First-principles data

Formula & Space group & System & Method & Remark & Defect formation enthalpy ΔH$_{f}$ [eV] \\
\hline
indium gallium fluoride InGaF$_{6}$ & #163 & neutral fluorine monovacancy (V$_{F}$), 48-atom cell, chemical potentials of the pure elements & BEEF-vdW & doubtful: it includes the strain energy of another functional's geometry & 4.92 \\
Ag-Cu compound Ag$_{2}$Cu$_{7}$ & #12 & neutral copper monovacancy (V$_{Cu}$) (next to 3 Ag and 9 Cu), supercell of 27 atoms, under silver-rich conditions & r2SCAN+rVV10 & - & 1.21 \\